Simulation summary

Formula	Symmetry	System	Method	Remark	Result
zircon (ZrSiO4)	-	interstitial Sb diffusion, path: the lowest for long-range travel along one line, charge +3	r²SCAN	it may have changed its form; not checked against measurements	activation energy for migration under +2% biaxial strain in the (001) plane 1.710 eV
rhombohedral LaAlO3	R-3c	Ar migration by the interstitial mechanism, path: the lowest for long-range travel, charge 0	r²SCAN	rough, as the host's stress is far from linear; a rival form or path lies close; it may have changed its form; not checked against measurements	activation energy for migration under +2% biaxial strain in the (001) plane 0.828 eV; migration energy at -1% strain under uniaxial stress along [100], most favorable orientation 0.908 eV; migration energy at +1% strain under uniaxial stress along [100], most favorable orientation 0.831 eV